First-principles data

When a neutral Lu vacancy (V_Lu) in LuAl₃C₃ in P6₃/mmc, hexagonal (56-atom supercell, referenced to the pure elements) is calculated with PBEsol+D3(BJ) (remark: doubtful: it includes the strain energy of another functional's geometry), the formation energy is 7.15 eV.

We ran PBEsol on a thin (112̄0)-oriented layer of VTlF₂ (thickness ≈ 10 Å, indices referred to the ordered cell, Ga substituted for the outermost Tl) and found that its mean distance to the closest neighbouring atom is 2.214 angstrom, its vertical distance between the top and bottom atoms is 8.036 angstrom and its nearest-neighbor distance between a substituted site and the rest of the film is 2.794 angstrom.

When a neutral N vacancy (V_N) (site 6 of 8) in Ti₃Mo₄RuN₈ in Cm, monoclinic (supercell of 32 atoms) is calculated with r²SCAN+D3(BJ)+SOC, the electronic density of states near the Fermi level (within about 0.4 eV) is 0.334 states/eV per atom.

When the (010) facet of BaWN₃ in C2/m, monoclinic (7.7 Å thick film) is calculated with r²SCAN+SOC (remark: doubtful: it includes the strain energy of another functional's geometry), the surface energy is 0.74 J m⁻².